Relaxed structures from a DFT study of Cl substituting for Ti at the coincidence interface of C54 TiSi2(001) with N-terminated TiN(111)

They can include metastable forms and reference structures, such as a clean host or a free molecule. Learned potentials proposed many of the starting structures, and made any amorphous part.

A slab (N76Si80Ti97), relaxed in r2SCAN with the first 59 atoms held:
253
Lattice="11.873 4.1324 0 2.3153 12.3972 0 0 0 33.91" pbc="T T F"
Ti 6.746 12.921 12.448
Ti 1.578 0.713 12.522
Ti 6.043 2.951 12.542
Ti 7.681 5.336 12.515
Ti 4.798 5.538 12.549
Ti 12.162 7.48 12.549
Ti 9.275 7.725 12.517
Ti 6.421 7.929 12.505
Ti 3.5 8.15 12.505
Ti 7.993 10.312 12.549
Ti 5.175 10.5 12.481
Ti 3.167 3.127 12.57
Ti 10.599 5.1 12.567
Ti 1.856 5.755 12.616
Ti 10.864 10.109 12.579
Ti 2.295 10.737 12.608
Ti 12.488 12.507 12.615
Ti 9.603 12.75 12.583
Ti 11.27 15.127 12.567
N 4.554 2.164 13.589
N 1.678 2.338 13.645
N 10.671 6.753 13.614
N 7.794 7.007 13.595
N 2.052 7.411 13.627
N 6.182 4.607 13.705
N 6.521 9.55 13.667
N 10.901 11.841 13.749
N 5.36 12.186 13.702
N 9.073 4.479 13.825
N 9.327 9.389 13.814
N 3.772 9.729 13.78
N 8.017 12.063 13.768
N 2.46 12.357 13.805
N 9.78 14.42 13.758
N 12.162 9.112 13.855
N 12.675 14.261 13.866
N 3.288 4.793 14.218
N 4.884 7.175 14.187
Si 6.691 12.444 15.05
Si 4.202 8.616 15.145
Ti 4.228 11.303 15.128
Ti 9.151 11.1 15.164
Ti 4.386 2.995 15.349
Si 9.044 5.598 15.298
Si 4.327 5.831 15.348
Ti 6.818 7.095 15.321
Ti 11.35 15.359 15.311
Si 1.913 1.937 15.376
Si 6.701 4.378 15.406
Ti 11.506 7.205 15.37
Si 9.211 8.439 15.38
Si 6.61 9.917 15.395
Si 11.436 12.152 15.444
Si 13.279 13.705 15.445
Si 9.079 14.273 15.39
Si 11.72 4.642 15.452
Ti 1.909 7.104 15.523
Si 11.635 9.757 15.483
Si 2.072 4.324 15.581
N 0.057 0.026 6.52
N 4.558 2.206 6.512
N 1.672 2.425 6.52
N 9.057 4.37 6.523
N 6.173 4.591 6.523
N 3.288 4.813 6.53
N 10.67 6.77 6.522
N 7.788 6.981 6.512
N 4.9 7.196 6.518
N 2.019 7.417 6.543
N 12.283 9.168 6.538
N 9.408 9.379 6.518
N 6.522 9.592 6.503
N 3.632 9.807 6.517
N 11.026 11.769 6.539
N 8.145 11.99 6.509
N 5.254 12.208 6.5
N 12.634 14.158 6.536
N 9.763 14.379 6.526
Ti 3.053 1.477 7.331
Ti 12.047 5.822 7.35
Ti 9.166 6.039 7.343
Ti 6.284 6.261 7.342
Ti 7.902 8.651 7.332
Ti 5.017 8.867 7.333
Ti 9.516 11.044 7.348
Ti 6.636 11.263 7.318
Ti 3.754 11.476 7.332
Ti 8.251 13.658 7.337
Ti 7.55 3.651 7.351
Ti 4.666 3.869 7.351
Ti 1.787 4.086 7.361
Ti 3.4 6.478 7.363
Ti 10.783 8.431 7.354
Ti 2.137 9.083 7.37
Ti 12.395 10.827 7.383
Ti 11.133 13.433 7.368
Ti 12.748 15.825 7.356
N 1.559 0.751 8.874
N 6.064 2.924 8.876
N 3.172 3.152 8.881
N 10.56 5.099 8.886
N 7.686 5.311 8.879
N 4.786 5.532 8.894
N 1.904 5.752 8.906
N 12.167 7.501 8.886
N 9.288 7.712 8.881
N 6.401 7.917 8.867
N 3.519 8.138 8.885
N 10.9 10.106 8.91
N 8.028 10.321 8.868
N 5.136 10.54 8.858
N 2.256 10.748 8.89
N 12.513 12.495 8.912
N 9.646 12.714 8.892
N 6.759 12.938 8.865
N 11.265 15.103 8.901
Ti 4.561 2.233 10.02
Ti 1.671 2.425 10.043
Ti 9.066 4.372 10.035
Ti 10.676 6.762 10.038
Ti 7.778 6.968 10.024
Ti 4.896 7.192 10.023
Ti 9.405 9.376 10.031
Ti 6.517 9.589 10.016
Ti 3.637 9.8 10.036
Ti 8.146 11.988 10.008
Ti 5.249 12.2 9.986
Ti 9.764 14.391 10.037
Ti 6.174 4.596 10.07
Ti 3.294 4.816 10.069
Ti 2.022 7.402 10.096
Ti 12.289 9.165 10.065
Ti 11.026 11.773 10.091
Ti 2.378 12.409 10.059
Ti 12.65 14.152 10.068
N 6.644 11.252 11.228
N 3.058 1.486 11.259
N 7.569 3.651 11.299
N 4.665 3.881 11.309
N 1.793 4.089 11.321
N 12.067 5.813 11.29
N 9.186 6.041 11.294
N 6.273 6.253 11.291
N 3.397 6.466 11.327
N 10.784 8.451 11.299
N 7.893 8.651 11.267
N 5.026 8.847 11.256
N 2.135 9.081 11.327
N 9.499 11.059 11.323
N 3.772 11.46 11.295
N 11.129 13.45 11.332
N 8.259 13.67 11.264
N 12.772 15.82 11.328
N 12.388 10.828 11.353
Ti 3.095 9.13 17.382
Ti 7.895 9.139 17.425
Si 5.494 10.625 17.442
Si 3.059 11.842 17.444
Si 7.868 11.897 17.375
Ti 5.553 13.344 17.365
Ti 10.243 13.302 17.44
Ti 10.287 5.04 17.463
Ti 5.528 5.087 17.516
Si 5.492 7.806 17.519
Si 10.285 10.522 17.505
Si 12.639 14.758 17.526
Si 0.867 2.355 17.592
Si 5.587 2.363 17.576
Si 3.188 3.661 17.588
Si 7.852 3.657 17.563
Si 3.242 6.427 17.559
Si 7.982 6.451 17.578
Si 10.25 7.731 17.57
Ti 12.716 9.171 17.665
Si 12.581 11.848 17.703
Si 7.966 10.557 19.506
Si 5.464 11.93 19.501
Ti 0.785 0.861 19.604
Si 10.174 3.684 19.645
Ti 5.539 9.216 19.641
Si 3.201 10.534 19.581
Si 10.255 11.905 19.603
Ti 7.838 13.285 19.585
Si 3.197 2.285 19.72
Si 0.835 3.561 19.739
Si 5.44 3.639 19.715
Ti 3.191 5.044 19.692
Ti 7.87 5.06 19.742
Si 10.328 6.44 19.666
Si 5.519 6.518 19.726
Si 3.156 7.783 19.697
Si 7.888 7.773 19.663
Ti 10.329 9.171 19.651
Ti 12.62 13.35 19.698
Si 10.23 14.719 19.67
Si 12.787 10.581 19.778
Ti 6.781 11.216 21.576
Si 4.287 12.49 21.634
Si 11.435 5.54 21.739
Si 11.61 8.65 21.712
Si 9.114 9.846 21.743
Si 9.052 12.619 21.695
Ti 13.744 15.349 21.697
Si 6.763 8.527 21.808
Si 2.112 8.698 21.752
Si 4.348 9.952 21.849
Ti 11.469 11.297 21.807
Si 6.583 13.765 21.763
Ti 6.679 3.053 21.876
Si 9.118 4.396 21.873
Si 2.086 5.438 21.914
Si 6.631 5.857 21.869
Ti 9.166 7.102 21.883
Si 11.361 14.001 21.855
Ti 1.962 2.838 22.045
Si 4.373 4.495 21.984
Ti 4.29 7.212 22.103
Si 1.839 7.184 23.536
Si 11.3 7.221 23.559
Si 2.774 12.463 23.677
Si 4.221 2.57 23.789
Si 6.966 9.906 23.793
Si 11.511 9.962 23.819
Ti 9.067 11.275 23.839
Ti 5.509 12.154 23.779
Si 9.056 13.806 23.769
Si 6.9 4.748 23.911
Si 9.132 8.679 23.995
Si 11.325 12.712 23.971
Si 13.479 14.341 23.979
Ti 11.104 15.374 24.044
Si 9.279 5.585 24.073
Ti 6.909 7.294 24.101
Si 4.771 9.244 24.159
Ti 3.048 4.867 24.35
Si 1.534 2.851 24.795
Ti 3.582 7.473 25.405
Si 7.314 13.059 25.35
Ti 6.059 3.09 25.578
Si 5.381 5.575 25.606
Si 1.477 0.555 25.66
Ti 10.798 3.821 25.841
Ti 11.384 8.613 25.788
Si 1.447 6.333 25.938
Si 3.108 10.012 25.854
Ti 9.781 12.909 26.024
Ti 12.642 13.175 26.097
Ti 7.975 5.209 26.193
Si 8.667 7.841 26.192
Si 9.279 10.236 26.281
Si 10.439 6.289 26.351
Si 10.842 15.155 26.662
Si 11.332 11.051 26.997

A slab (ClN76Si80Ti96), relaxed in r2SCAN with the first 59 atoms held:
253
Lattice="11.873 4.1324 0 2.3153 12.3972 0 0 0 33.91" pbc="T T F"
Ti 6.746 12.921 12.448
Ti 1.578 0.713 12.522
Ti 6.043 2.951 12.542
Ti 7.681 5.336 12.515
Ti 4.798 5.538 12.549
Ti 12.162 7.48 12.549
Ti 9.275 7.725 12.517
Ti 6.421 7.929 12.505
Ti 3.5 8.15 12.505
Ti 7.993 10.312 12.549
Ti 5.175 10.5 12.481
Ti 3.167 3.127 12.57
Ti 10.599 5.1 12.567
Ti 1.856 5.755 12.616
Ti 10.864 10.109 12.579
Ti 2.295 10.737 12.608
Ti 12.488 12.507 12.615
Ti 9.603 12.75 12.583
Ti 11.27 15.127 12.567
N 4.554 2.164 13.589
N 1.678 2.338 13.645
N 10.671 6.753 13.614
N 7.794 7.007 13.595
N 2.052 7.411 13.627
N 6.182 4.607 13.705
N 6.521 9.55 13.667
N 10.901 11.841 13.749
N 5.36 12.186 13.702
N 9.073 4.479 13.825
N 9.327 9.389 13.814
N 3.772 9.729 13.78
N 8.017 12.063 13.768
N 2.46 12.357 13.805
N 9.78 14.42 13.758
N 12.162 9.112 13.855
N 12.675 14.261 13.866
N 3.288 4.793 14.218
N 4.884 7.175 14.187
Si 6.691 12.444 15.05
Si 4.202 8.616 15.145
Ti 4.228 11.303 15.128
Ti 9.151 11.1 15.164
Ti 4.386 2.995 15.349
Si 9.044 5.598 15.298
Si 4.327 5.831 15.348
Ti 6.818 7.095 15.321
Ti 11.35 15.359 15.311
Si 1.913 1.937 15.376
Si 6.701 4.378 15.406
Ti 11.506 7.205 15.37
Si 9.211 8.439 15.38
Si 6.61 9.917 15.395
Si 11.436 12.152 15.444
Si 13.279 13.705 15.445
Si 9.079 14.273 15.39
Si 11.72 4.642 15.452
Ti 1.909 7.104 15.523
Si 11.635 9.757 15.483
Si 2.072 4.324 15.581
N 0.057 0.026 6.519
N 4.558 2.206 6.512
N 1.672 2.425 6.52
N 9.057 4.37 6.523
N 6.173 4.591 6.523
N 3.288 4.813 6.53
N 10.67 6.77 6.522
N 7.788 6.981 6.512
N 4.9 7.196 6.518
N 2.019 7.417 6.543
N 12.283 9.168 6.538
N 9.408 9.379 6.518
N 6.522 9.592 6.503
N 3.632 9.807 6.517
N 11.026 11.769 6.539
N 8.146 11.99 6.509
N 5.254 12.208 6.5
N 12.634 14.158 6.536
N 9.763 14.379 6.526
Ti 3.053 1.477 7.331
Ti 12.047 5.822 7.35
Ti 9.166 6.039 7.343
Ti 6.284 6.261 7.342
Ti 7.902 8.651 7.332
Ti 5.017 8.867 7.333
Ti 9.516 11.044 7.348
Ti 6.636 11.263 7.317
Ti 3.754 11.476 7.332
Ti 8.251 13.658 7.337
Ti 7.55 3.651 7.351
Ti 4.666 3.869 7.351
Ti 1.787 4.086 7.361
Ti 3.4 6.478 7.363
Ti 10.783 8.431 7.354
Ti 2.137 9.083 7.37
Ti 12.395 10.827 7.383
Ti 11.133 13.433 7.368
Ti 12.748 15.825 7.355
N 1.56 0.751 8.874
N 6.064 2.924 8.876
N 3.172 3.153 8.881
N 10.56 5.099 8.886
N 7.687 5.311 8.879
N 4.786 5.532 8.894
N 1.904 5.752 8.906
N 12.167 7.501 8.886
N 9.288 7.712 8.881
N 6.401 7.917 8.867
N 3.519 8.138 8.886
N 10.9 10.107 8.91
N 8.028 10.32 8.867
N 5.136 10.54 8.857
N 2.256 10.748 8.89
N 12.513 12.495 8.912
N 9.646 12.714 8.891
N 6.759 12.938 8.865
N 11.265 15.103 8.9
Ti 4.561 2.233 10.019
Ti 1.671 2.424 10.043
Ti 9.066 4.372 10.035
Ti 10.677 6.762 10.038
Ti 7.778 6.968 10.024
Ti 4.897 7.191 10.023
Ti 9.405 9.376 10.03
Ti 6.517 9.589 10.017
Ti 3.638 9.8 10.036
Ti 8.145 11.988 10.008
Ti 5.249 12.2 9.985
Ti 9.763 14.391 10.036
Ti 6.174 4.596 10.071
Ti 3.294 4.815 10.069
Ti 2.022 7.401 10.095
Ti 12.289 9.165 10.065
Ti 11.026 11.773 10.091
Ti 2.378 12.409 10.06
Ti 12.651 14.153 10.068
N 6.644 11.252 11.228
N 3.059 1.485 11.259
N 7.57 3.651 11.299
N 4.665 3.881 11.309
N 1.793 4.09 11.32
N 12.067 5.813 11.29
N 9.186 6.041 11.294
N 6.272 6.253 11.291
N 3.397 6.466 11.327
N 10.784 8.451 11.299
N 7.893 8.652 11.267
N 5.026 8.847 11.256
N 2.134 9.08 11.327
N 9.498 11.059 11.322
N 3.772 11.46 11.295
N 11.129 13.45 11.332
N 8.259 13.67 11.263
N 12.772 15.82 11.328
N 12.388 10.828 11.353
Ti 3.098 9.149 17.371
Ti 7.897 9.159 17.437
Si 7.858 11.892 17.419
Ti 5.545 13.334 17.404
Ti 10.288 5.034 17.463
Ti 5.529 5.071 17.499
Si 3.234 6.427 17.536
Si 7.987 6.43 17.536
Si 5.505 7.809 17.472
Si 10.288 10.525 17.536
Si 5.52 10.671 17.473
Si 3.07 11.874 17.452
Ti 10.236 13.288 17.458
Si 12.646 14.761 17.526
Si 0.862 2.338 17.608
Si 5.581 2.332 17.574
Si 7.855 3.636 17.555
Si 3.192 3.652 17.578
Si 10.261 7.741 17.576
Ti 12.714 9.178 17.656
Si 12.574 11.853 17.694
Si 3.15 10.572 19.546
Ti 3.177 5.064 19.644
Si 3.135 7.797 19.634
Si 7.927 7.751 19.588
Ti 5.528 9.181 19.572
Si 7.904 10.585 19.602
Si 5.45 11.908 19.637
Ti 7.854 13.284 19.634
Ti 0.837 0.86 19.658
Si 3.206 2.291 19.706
Si 0.82 3.591 19.722
Si 5.48 3.631 19.675
Si 10.216 3.653 19.661
Ti 7.922 5.043 19.701
Si 10.375 6.412 19.666
Si 5.542 6.501 19.658
Ti 10.291 9.171 19.683
Si 10.23 11.89 19.659
Ti 12.611 13.342 19.694
Si 10.254 14.713 19.681
Si 12.751 10.606 19.779
Si 4.262 9.987 21.637
Si 11.44 5.478 21.742
Si 6.863 8.461 21.659
Si 2.147 8.685 21.704
Si 11.634 8.673 21.712
Si 4.396 4.596 21.785
Si 6.671 5.798 21.792
Ti 9.14 7.092 21.785
Si 9.043 9.853 21.799
Si 9.033 12.606 21.776
Si 6.507 13.737 21.755
Ti 13.761 15.334 21.784
Ti 1.986 2.947 21.93
Ti 6.695 3.016 21.869
Si 9.147 4.385 21.882
Si 2.047 5.56 21.87
Ti 4.35 7.194 21.935
Ti 6.661 11.149 21.872
Ti 11.487 11.262 21.892
Si 4.256 12.497 21.938
Si 11.369 14.003 21.865
Si 4.454 2.926 23.417
Si 11.401 7.09 23.422
Si 5.516 9.249 23.505
Si 1.909 7.282 23.587
Si 9.197 13.797 23.826
Si 6.965 4.713 23.855
Ti 7.01 7.234 23.944
Si 9.393 8.515 23.915
Ti 9.31 11.223 23.899
Si 9.234 5.664 24.045
Si 11.522 9.827 24.038
Si 2.826 12.298 24.007
Si 11.468 12.741 24.009
Ti 11.312 15.388 24.048
Ti 3.274 5.149 24.14
Si 2.084 9.952 24.168
Ti 5.329 13.22 24.195
Si 1.702 3.195 24.536
Si 6.757 11.113 24.501
Ti 3.979 8.078 24.989
Si 4.37 10.678 25.239
Ti 5.938 3.118 25.421
Si 5.347 5.752 25.514
Si 7.549 13.047 25.693
Si 1.108 1.359 25.845
Ti 11.34 7.954 25.819
Si 8.513 8.149 26.05
Si 12.415 13.9 26.036
Ti 10.03 12.962 26.116
Ti 10.599 4.591 26.245
Ti 7.821 5.494 26.163
Si 10.6 10.48 26.22
Si 8.2 10.667 26.329
Si 8.247 3.052 26.597
Si 9.768 6.696 27.35
Cl 13.696 15.786 28.028

A slab (N76Si80Ti97), relaxed in r2SCAN with the first 59 atoms held:
253
Lattice="11.873 4.1324 0 2.3153 12.3972 0 0 0 33.91" pbc="T T F"
Ti 6.746 12.921 12.448
Ti 1.578 0.713 12.522
Ti 6.043 2.951 12.542
Ti 7.681 5.336 12.515
Ti 4.798 5.538 12.549
Ti 12.162 7.48 12.549
Ti 9.275 7.725 12.517
Ti 6.421 7.929 12.505
Ti 3.5 8.15 12.505
Ti 7.993 10.312 12.549
Ti 5.175 10.5 12.481
Ti 3.167 3.127 12.57
Ti 10.599 5.1 12.567
Ti 1.856 5.755 12.616
Ti 10.864 10.109 12.579
Ti 2.295 10.737 12.608
Ti 12.488 12.507 12.615
Ti 9.603 12.75 12.583
Ti 11.27 15.127 12.567
N 4.554 2.164 13.589
N 1.678 2.338 13.645
N 10.671 6.753 13.614
N 7.794 7.007 13.595
N 2.052 7.411 13.627
N 6.182 4.607 13.705
N 6.521 9.55 13.667
N 10.901 11.841 13.749
N 5.36 12.186 13.702
N 9.073 4.479 13.825
N 9.327 9.389 13.814
N 3.772 9.729 13.78
N 8.017 12.063 13.768
N 2.46 12.357 13.805
N 9.78 14.42 13.758
N 12.162 9.112 13.855
N 12.675 14.261 13.866
N 3.288 4.793 14.218
N 4.884 7.175 14.187
Si 6.691 12.444 15.05
Si 4.202 8.616 15.145
Ti 4.228 11.303 15.128
Ti 9.151 11.1 15.164
Ti 4.386 2.995 15.349
Si 9.044 5.598 15.298
Si 4.327 5.831 15.348
Ti 6.818 7.095 15.321
Ti 11.35 15.359 15.311
Si 1.913 1.937 15.376
Si 6.701 4.378 15.406
Ti 11.506 7.205 15.37
Si 9.211 8.439 15.38
Si 6.61 9.917 15.395
Si 11.436 12.152 15.444
Si 13.279 13.705 15.445
Si 9.079 14.273 15.39
Si 11.72 4.642 15.452
Ti 1.909 7.104 15.523
Si 11.635 9.757 15.483
Si 2.072 4.324 15.581
N 0.057 0.026 6.519
N 4.558 2.206 6.512
N 1.672 2.425 6.52
N 9.057 4.371 6.523
N 6.173 4.591 6.523
N 3.288 4.813 6.53
N 10.67 6.77 6.522
N 7.788 6.981 6.512
N 4.9 7.196 6.518
N 2.019 7.417 6.542
N 12.283 9.168 6.538
N 9.409 9.379 6.518
N 6.522 9.592 6.503
N 3.632 9.807 6.517
N 11.026 11.769 6.539
N 8.146 11.99 6.509
N 5.254 12.208 6.5
N 12.634 14.158 6.536
N 9.763 14.379 6.526
Ti 3.053 1.477 7.331
Ti 12.047 5.822 7.35
Ti 9.166 6.039 7.343
Ti 6.284 6.261 7.342
Ti 7.902 8.651 7.332
Ti 5.017 8.867 7.333
Ti 9.516 11.044 7.348
Ti 6.636 11.263 7.317
Ti 3.754 11.476 7.332
Ti 8.251 13.658 7.337
Ti 7.55 3.651 7.351
Ti 4.666 3.87 7.351
Ti 1.787 4.086 7.361
Ti 3.4 6.478 7.363
Ti 10.783 8.431 7.354
Ti 2.137 9.083 7.37
Ti 12.395 10.827 7.383
Ti 11.133 13.433 7.368
Ti 12.748 15.825 7.355
N 1.56 0.751 8.874
N 6.064 2.924 8.876
N 3.172 3.153 8.881
N 10.56 5.099 8.886
N 7.687 5.311 8.879
N 4.786 5.532 8.894
N 1.904 5.752 8.906
N 12.167 7.501 8.885
N 9.288 7.712 8.881
N 6.401 7.917 8.867
N 3.519 8.138 8.886
N 10.9 10.106 8.91
N 8.029 10.321 8.867
N 5.136 10.54 8.857
N 2.256 10.748 8.889
N 12.513 12.495 8.912
N 9.646 12.714 8.892
N 6.759 12.938 8.865
N 11.265 15.103 8.9
Ti 4.561 2.233 10.019
Ti 1.671 2.424 10.042
Ti 9.066 4.372 10.035
Ti 10.677 6.762 10.038
Ti 7.778 6.968 10.024
Ti 4.897 7.192 10.023
Ti 9.405 9.376 10.03
Ti 6.517 9.588 10.017
Ti 3.638 9.8 10.036
Ti 8.145 11.988 10.008
Ti 5.249 12.2 9.985
Ti 9.763 14.391 10.036
Ti 6.174 4.596 10.071
Ti 3.294 4.816 10.069
Ti 2.022 7.401 10.095
Ti 12.289 9.165 10.065
Ti 11.026 11.773 10.091
Ti 2.378 12.409 10.06
Ti 12.651 14.153 10.068
N 6.644 11.252 11.228
N 3.059 1.485 11.259
N 7.57 3.651 11.299
N 4.665 3.881 11.309
N 1.793 4.089 11.32
N 12.067 5.813 11.29
N 9.186 6.042 11.294
N 6.273 6.252 11.291
N 3.397 6.466 11.327
N 10.784 8.451 11.298
N 7.893 8.652 11.267
N 5.026 8.847 11.256
N 2.134 9.08 11.328
N 9.498 11.059 11.322
N 3.772 11.46 11.295
N 11.13 13.45 11.332
N 8.259 13.67 11.264
N 12.772 15.82 11.328
N 12.388 10.828 11.353
Ti 3.099 9.153 17.379
Ti 7.895 9.159 17.436
Si 7.853 11.894 17.423
Ti 5.54 13.332 17.419
Ti 10.286 5.027 17.466
Ti 5.529 5.069 17.504
Si 3.237 6.427 17.532
Si 7.985 6.425 17.534
Si 5.508 7.809 17.477
Si 10.284 10.532 17.528
Si 5.516 10.675 17.479
Si 3.064 11.875 17.456
Ti 10.239 13.293 17.46
Si 12.652 14.767 17.53
Si 0.859 2.327 17.601
Si 5.584 2.328 17.581
Si 3.191 3.644 17.579
Si 7.854 3.632 17.561
Si 10.264 7.749 17.561
Ti 12.715 9.174 17.653
Si 12.581 11.856 17.688
Ti 3.199 5.056 19.64
Si 10.346 6.433 19.625
Si 3.151 7.797 19.632
Si 7.937 7.751 19.579
Ti 5.526 9.185 19.578
Si 3.137 10.589 19.558
Si 7.919 10.581 19.603
Si 10.222 11.895 19.647
Ti 7.859 13.282 19.649
Ti 0.834 0.867 19.666
Si 3.22 2.289 19.718
Si 0.827 3.579 19.712
Si 5.483 3.622 19.691
Si 10.22 3.645 19.698
Ti 7.921 5.039 19.705
Si 5.546 6.496 19.667
Ti 10.308 9.175 19.67
Si 5.444 11.905 19.664
Ti 12.61 13.344 19.687
Si 10.261 14.717 19.696
Si 12.76 10.602 19.761
Si 6.877 8.46 21.638
Si 4.262 10.006 21.637
Si 11.409 5.573 21.695
Si 2.123 8.679 21.687
Si 11.671 8.703 21.686
Si 4.392 4.56 21.826
Si 2.088 5.534 21.828
Si 6.661 5.778 21.798
Ti 9.142 7.091 21.776
Si 9.085 9.831 21.803
Ti 11.478 11.284 21.842
Si 9.046 12.607 21.796
Si 6.517 13.728 21.784
Ti 1.982 2.929 21.945
Ti 6.684 3.004 21.902
Si 9.104 4.384 21.906
Ti 6.698 11.14 21.872
Si 4.282 12.527 21.913
Si 11.392 14.01 21.875
Ti 13.784 15.347 21.879
Ti 4.344 7.177 21.954
Si 11.479 7.16 23.433
Si 5.521 9.295 23.448
Si 4.319 2.88 23.503
Si 1.905 7.242 23.541
Si 11.447 4.582 23.906
Si 6.982 4.7 23.871
Ti 6.987 7.264 23.907
Si 9.436 8.497 23.889
Ti 9.428 11.197 23.893
Si 9.259 13.811 23.861
Si 11.69 9.861 23.955
Si 9.162 5.743 24.053
Si 1.833 9.62 24.051
Si 11.518 12.698 24.052
Ti 11.463 15.371 24.099
Ti 3.153 5.131 24.17
Ti 5.227 13.065 24.289
Si 6.955 11.17 24.45
Si 1.77 3.083 24.606
Ti 4.013 8.059 24.934
Ti 5.9 3.166 25.434
Si 5.255 5.775 25.427
Si 5.089 10.378 25.564
Ti 2.788 11.289 25.563
Si 7.61 13.085 25.722
Ti 11.304 8.139 25.781
Si 0.879 1.365 25.903
Si 8.445 8.37 26.007
Ti 7.712 5.716 26.144
Si 10.963 10.79 26.202
Ti 10.155 13.172 26.168
Ti 10.288 4.829 26.252
Si 8.502 10.812 26.342
Si 12.466 14.472 26.48
Si 8.166 3.299 26.683
Si 9.671 6.997 27.38
